α-Ga₂O₃ (R-3c) containing 2.6×10²¹ cm⁻³ substitutional Ti on Ga sites (6.25% site fraction), periodic neutral doping, host r2SCAN lattice, site symmetry 1, without spin-orbit coupling / r²SCAN (remark: not checked against measurements; another form is close in energy, and other methods may prefer it) / mean energy of the lowest Ti d resonance in the minority spin channel of the conduction band relative to the VBM: 5.38 eV / onset of the lowest minority-spin Ti d-derived states in the conduction band above the VBM: 5.29 eV / top of the lowest Ti d level for minority spin inside the conduction band, VBM-referenced: 5.67 eV / electron filling of the lowest spin-minority Ti d-derived level in the conduction band: 0.0 % / share on Ti of the lowest minority-spin Ti d level in the conduction band: 82 %